DFT results

When the Mg2SnSiAs4 (1 0 0) surface [I-4, tetragonal] (6.0 Å film) is calculated with MACE-MPA-0 (machine-learned potential), the surface energy is 0.6 J/m2.
We ran r2SCAN meta-GGA on the MgMnBi2S4Br2 (1 1 0) surface [C2/m, monoclinic] (11.1 Å film) (remark: not the ground state) and found that its surface energy is 0.4 J/m2.